According to B3LYP-D4/C-PCM with 12 explicit outer waters, the uncharged aqueous species [Zr(C₆H₅O)(OH)₃(H₂O)₂] (octahedral, singlet, ligand bound by 1 phenolic O; ligand, in any protonation state: phenolate) has a mean bond length from Zr to the ligand's phenolic O of 2.027 Å, a mean bond length from Zr to hydroxide of 2.041 Å, a mean bond length from Zr to water of 2.343 Å, a number of hydrogen bonds donated to the outer waters of 7 and a number of hydrogen bonds accepted from the outer waters of 6.